Calculations on gaseous NiF(acac) (name: (acetylacetonato)fluoronickel) with ωB97M-V//ωB97X-D3(BJ) yield a Ni 3d character of the added electron's orbital in the geometry-optimised anion of 80 %, a Ni 4s character of the added electron's orbital in the geometry-optimised anion of 17 % and an RMS orbital radius of the additional electron in the relaxed negative ion of 1.1 angstrom. With ωB97M-V//ωB97X-D3(BJ), we obtain for gaseous NiOI (name: iodooxonickel) a Ni 3d character of the added electron's orbital in the geometry-optimised anion of 70 %, a Ni 4s character of the added electron's orbital in the geometry-optimised anion of 19 %, an O 2p character of the added electron's orbital in the geometry-optimised anion of 10 % and an RMS orbital radius of the additional electron in the relaxed negative ion of 1.1 angstrom. With ωB97M-V//ωB97X-D3(BJ), we obtain for gaseous NiF(dmap) (name: (1-dimethylamino-2-propoxo)fluoronickel) a Ni 3d character of the added electron's orbital in the geometry-optimised anion of 89 %, an O 2p character of the added electron's orbital in the geometry-optimised anion of 6 % and an RMS orbital radius of the additional electron in the relaxed negative ion of 1.0 angstrom. Calculations on gaseous NiCl2(cod) (name: dichloro(1,5-cyclooctadiene)nickel) with ωB97M-V//ωB97X-D3(BJ) yield a Ni 3d character of the added electron's orbital in the geometry-optimised anion of 81 %, a Cl 3p character of the added electron's orbital in the geometry-optimised anion of 13 % and an RMS orbital radius of the additional electron in the relaxed negative ion of 1.3 angstrom. Calculations on gaseous Ni(dmamp)2 (name: bis(1-dimethylamino-2-methyl-2-propoxo)nickel) with ωB97M-V//ωB97X-D3(BJ) yield a Ni 3d character of the added electron's orbital in the geometry-optimised anion of 91 %, an O 2p character of the added electron's orbital in the geometry-optimised anion of 7 % and an RMS orbital radius of the additional electron in the relaxed negative ion of 1.0 angstrom. Calculations on gaseous Ni(EtCp)F (name: (ethylcyclopentadienyl)fluoronickel) with ωB97M-V//ωB97X-D3(BJ) yield a Ni 3d character of the added electron's orbital in the geometry-optimised anion of 73 %, a C 2p character of the added electron's orbital in the geometry-optimised anion of 13 %, a Ni 4s character of the added electron's orbital in the geometry-optimised anion of 11 % and an RMS orbital radius of the additional electron in the relaxed negative ion of 1.4 angstrom. Calculations on gaseous Ni(MeCp)(allyl) (name: (allyl)(methylcyclopentadienyl)nickel) with ωB97M-V//ωB97X-D3(BJ) yield a Ni 3d character of the added electron's orbital in the geometry-optimised anion of 49 %, a C 2p character of the added electron's orbital in the geometry-optimised anion of 48 % and an RMS orbital radius of the additional electron in the relaxed negative ion of 1.9 angstrom. With ωB97M-V//ωB97X-D3(BJ), we obtain for gaseous Ni(MeCp)H (name: hydrido(methylcyclopentadienyl)nickel) a Ni 3d character of the added electron's orbital in the geometry-optimised anion of 73 %, a C 2p character of the added electron's orbital in the geometry-optimised anion of 12 %, a Ni 4s character of the added electron's orbital in the geometry-optimised anion of 11 % and an RMS orbital radius of the additional electron in the relaxed negative ion of 1.4 angstrom. With ωB97M-V//ωB97X-D3(BJ), we obtain for gaseous Ni(O)H (name: hydridooxonickel) a Ni 3d character of the added electron's orbital in the geometry-optimised anion of 73 %, a Ni 4s character of the added electron's orbital in the geometry-optimised anion of 19 %, an O 2p character of the added electron's orbital in the geometry-optimised anion of 7 % and an RMS orbital radius of the additional electron in the relaxed negative ion of 1.0 angstrom. Calculations on gaseous NiCp(OH) (name: (cyclopentadienyl)(hydroxo)nickel) with ωB97M-V//ωB97X-D3(BJ) yield a Ni 3d character of the added electron's orbital in the geometry-optimised anion of 74 %, a Ni 4s character of the added electron's orbital in the geometry-optimised anion of 14 %, a C 2p character of the added electron's orbital in the geometry-optimised anion of 9 % and an RMS orbital radius of the additional electron in the relaxed negative ion of 1.3 angstrom.